Calculated properties

SiO₂ (space group P4₁2₁2, tetragonal) (low-cristobalite structure, sheared along [100] on the (010) plane, other five stress components relaxed) was studied in r2SCAN meta-GGA, where its bond distance r_Si–O (bond with the largest elongation, shear strain 17.5%) equals 1.616 Å, its bond distance r_Si–O (bond with the largest elongation, shear strain 21%) equals 1.618 Å, its bond distance r_Si–O (bond with the largest elongation, shear strain 24.5%) equals 1.620 Å, its bond distance r_Si–O (bond with the largest elongation, shear strain 28%) equals 1.623 Å, its bond distance r_Si–O (bond with the largest elongation, shear strain 31.5%) equals 1.626 Å and its bond distance r_Si–O (bond with the largest elongation, shear strain 35%) equals 1.629 Å.
Within GGA-PBEsol, a single Pt atom adsorbed on the Ru(0001) surface at a biaxial tensile strain of 3% (remark: not checked against measurements) is found to have an adatom migration barrier for hopping in the most favourable direction of 0.459 eV.
An ordered monolayer of the amine C18H39N (R-NH2 → RNH2*, R = octadecyl) on pristine Ni(111) (molecules packed at 5.5 per nm², 2 to a cell) was studied in rev-vdW-DF2 (remark: not checked against measurements; uncertain by about 0.2 μB), where its change in spin moment of the ferromagnetic slab upon adsorption equals -0.2 μB per molecule.
Within RPBE//rev-vdW-DF2, the reaction Ti(CH3)2Cp2* → Ti(CH3)2(Cp)* + (Cp)* on Si-terminated TiSi(210) (axes b < c < a) (remark: this method puts whole depositions too far uphill) is found to have a reaction energy E_rxn, non-interacting separate adsorbates of -0.43 eV.
Within r2SCAN meta-GGA, an In atom (bonded to 6 O at 2.13 to 2.38 Å) in a-In-Zn-O (cation ratio In:Zn = 2:1) (quenched, defect-free, sample ID 5) (remark: such values missed their lab check, which had only other elements; a learned potential made the glass) is found to have a ¹¹⁵In nuclear quadrupole coupling constant (C_Q) of 123 MHz and a quadrupolar asymmetry of 0.72.
O diffusion along the coincidence interface of Ru(0001) with TiN(001) (near-coincidence 16:11 cell, rotated through 4.3°, TiN layer under 3.1% and -0.2% in-plane strain) was studied in r2SCAN meta-GGA (remark: this method missed its lab check; an idealized interface), where its ΔE_seg (reference: most stable solute site in bulk Ru, negative = segregation favored) equals -2.33 eV.
Within PBEsol on rescaled r²SCAN geometries, a freestanding 1.83 nm thick membrane with (112) surface orientation, made of Al₃Ti (space group I4/mmm, tetragonal) (TiAl3-type structure, 8-atomic-layer film) (remark: this method missed its lab check on elements' work functions) is found to have an electron work function of 4.18 eV.
A complex of a carbon-on-nitrogen substitution and a beryllium-on-aluminum substitution (C_N–Be_Al) in AlN (defect charge +4, C1 point symmetry) was studied in RPBE at r²SCAN's lattice, where its ⟨d(C–N)⟩ (defect C, 2 neighbors, 72-site cell, 1 k-point) equals 1.406 Å and its ⟨d(Be–N)⟩ (defect Be, 2 neighbors, 72-site cell, 1 k-point) equals 1.673 Å.